Simulation summary

According to r²SCAN, a (1 1 0)-oriented surface of Zr₄Ru₇As₆ (Im3̄m) has a surface energy per unit area of 1.8 J m-2.
According to r²SCAN, a (1 0 7)-oriented surface of CoPt₂Al₂ (I4/mmm) has a surface energy per unit area of 1.8 J m-2.